When gaseous RhCl2⁻ (triplet, anion of: rhodium dichloride) is calculated with r²SCAN-D4//ωB97X-D3(BJ) (remark: the singlet is spin-contaminated, so the true gap is probably about twice this), the electronic energy of the singlet relative to the triplet is 0.53 eV. We ran PBE0-D3(BJ)//ωB97X-D3(BJ) on gaseous HfF(NH3)⁻ (triplet, anion of: amminefluorohafnium) (remark: the singlet is spin-contaminated, so the true gap is probably about twice this; a ground state's spin is unsure; more diffuse functions might bind the anion more) and found that its electronic energy of the singlet relative to the triplet is 0.03 eV. When gaseous CuCp(OH)⁺ (triplet, cation of: (cyclopentadienyl)(hydroxo)copper) is calculated with PBE0-D3(BJ)//ωB97X-D3(BJ) (remark: the singlet is spin-contaminated, so the true gap is probably about twice this), the electronic energy of the singlet relative to the triplet is 0.16 eV. When gaseous SnH⁻ (triplet, anion of: tin monohydride) is calculated with ωB97M-V//ωB97X-D3(BJ) (remark: the singlet is spin-contaminated, so the true gap is probably about twice this), the electronic energy of the singlet relative to the triplet is 0.18 eV. When gaseous TeF⁺ (triplet, cation of: tellurium monofluoride) is calculated with ωB97M-V//ωB97X-D3(BJ) (remark: the singlet is spin-contaminated, so the true gap is probably about twice this), the electronic energy of the singlet relative to the triplet is 0.32 eV. We ran B2GP-PLYP-D3(BJ)//ωB97X-D3(BJ) on gaseous Sn(acac)⁻ (triplet, anion of: (acetylacetonato)tin) (remark: the singlet is spin-contaminated, so the true gap is probably about twice this; a ground state's spin is unsure) and found that its electronic energy of the singlet relative to the triplet is 0.03 eV. When gaseous Ni(O2CH)2 (name: bis(formato)nickel) is calculated with r²SCAN-D4//ωB97X-D3(BJ) (remark: the singlet is spin-contaminated, so the true gap may differ much; a ground state's spin is unsure), the electronic energy of the singlet relative to the triplet is 0.03 eV. We ran r²SCAN-D4//ωB97X-D3(BJ) on gaseous Ti(SH)2 (name: bis(sulfanyl)titanium) (remark: the singlet is spin-contaminated, so the true gap is probably about twice this) and found that its electronic energy of the singlet relative to the triplet is 0.43 eV. When gaseous GeF⁻ (triplet, anion of: fluorogermylidyne radical) is calculated with B2GP-PLYP-D3(BJ)//ωB97X-D3(BJ) (remark: the singlet is spin-contaminated, so the true gap is probably about twice this), the electronic energy of the singlet relative to the triplet is 0.23 eV. We ran PBE0-D3(BJ)//ωB97X-D3(BJ) on gaseous MoCpCl (name: chloro(cyclopentadienyl)molybdenum) (remark: the singlet is spin-contaminated, so the true gap is probably about twice this) and found that its electronic energy of the singlet relative to the triplet is 0.25 eV. When gaseous IrS⁻ (triplet, anion of: iridium monosulfide) is calculated with ωB97M-V//ωB97X-D3(BJ) (remark: the singlet is spin-contaminated, so the true gap is probably about twice this), the electronic energy of the singlet relative to the triplet is 0.27 eV. When gaseous Ir(cod)⁻ (triplet, anion of: (1,5-cyclooctadiene)iridium) is calculated with r²SCAN-D4//ωB97X-D3(BJ), the electronic energy of the singlet relative to the triplet is 0.30 eV.